α-Al2O3, silicon-silicon pair (Si(Al)–Si(Al)), charge +1, spin 1/2, about C1 symmetry by DD-PBE0 on HSE06 geometries (remark: this charge is never the stable one) → net spin on all the Al atoms 0.03 electrons, net spin on all the O atoms 0.44 electrons, net spin on all the Si atoms 0.53 electrons
AlN, scandium-sulfur pair (Sc(Al)–S(N)), charge 0, spin 1/2, about Cs symmetry by DD-PBE0 on HSE06 geometries → net spin on all the Al atoms 0.23 electrons, net spin on all the N atoms 0.16 electrons, net spin on all the S atoms 0.08 electrons, net spin on all the Sc atoms 0.53 electrons